Computed values

compound & space group & case & theory & remark & result \\
\hline
diamond cubic Si & - & Nᵢ–Bi_Si pair, N↑ − N↓ equivalent to 1 μB at q = +1 and 0 μB at q = 0 & r2SCAN & such barriers missed their lab check, and real ones can be far lower & classical capture barrier from the configuration-coordinate curves (hole capture at charge 0) 0.01 eV; Marcus capture barrier (hole capture at charge 0) 0.02 eV \\
ZrN & Fm3̄m & Pᵢ center, ground-state configuration, P kicks out N and occupies its site, 1 N neighbours, host N off lattice sites, μ_P from P2(g) & r²SCAN+rVV10 on rescaled r²SCAN geometries & not checked against measurements & solution energy (without zero-point energy) 4.62 eV; solution energy (with zero-point energy from r2SCAN) 4.68 eV \\
*CHCCHCHCC → *CCCHCHCC + *H over Rh(100) & - & - & harmonic transition-state theory on rev-vdW-DF2 & this method missed its lab check on barriers & log10 of the forward rate constant in s⁻¹ (200 °C) 6.2; log10 of the forward rate constant in s⁻¹ (300 °C) 7.5; log10 of the forward rate constant in s⁻¹ (400 °C) 8.4; log10 of the backward rate constant in s⁻¹ (300 °C, per site at unit coverages) 7.0 \\
hydroxylated α-cristobalite SiO₂(101) with 4.9 single silanols per nm² & - & etch step (*CH2)(*O)2SiF + HF(g) + NH3(g) → (*O)2SiF2 + *CH3 + NH3(g) (HF breaking the Si-C back bond, with NH3 as the proton's relay; CH2 in place of one of the site's O neighbours), surface unit cell of 1.63 nm² & ωB97M-V//r²SCAN+rVV10 & not checked against measurements & co-adsorption energy of both molecules before reaction (negative if bound) -1.40 eV; reaction energy (from the separated reactants to the separated products) -0.54 eV; reaction energy (from the separated reactants to the adsorbed products, before desorption) -1.06 eV; desorption energy of the gaseous product 0.52 eV \\